First-principles data

| Crystal | Symmetry | Theory | Energy of formation [eV per atom] | observed |
|---|---|---|---|---|
| cubic CoSe2 | Pa-3 | vdW-DF3-opt2 | -0.34 | formation enthalpy -92.5 kJ/mol (298.15 K, from cell measurements at 343 to 431 K, electrochemical cell) |
| 1T-TiTe2 | P-3m1 | optB86b-vdW | -0.71 | formation enthalpy -50.9 kcal/mol |
| CaF2-type CoSi2 | - | r²SCANh | -0.33 | formation enthalpy -0.356 eV/atom (298 K) |
| InBr3 | C2/m | optB88-vdW | -0.83 | formation enthalpy -97.2 kcal/mol (298 K) |
| NiLa3 | Pnma | optB88-vdW | -0.22 | formation enthalpy -52.1 kJ/mol |
| Rh2Ho | Fd-3m | rVV10 | -0.74 | - |
| Al4W | Cm | OFR2 | -0.14 | - |
| CdBiO2Cl | P2_1/m | GGA-PBE | -1.20 | - |